DFT results

With revPBE, we obtain for WSTe (R3m) (R3m order with 40% unlike pairs) a calculated band gap Eg of 0.49 eV.
Calculations on La2YScO6 (Amm2) (at 10 GPa) with LDA (remark: doubtful) yield an effective mass of electrons of 0.99 m₀.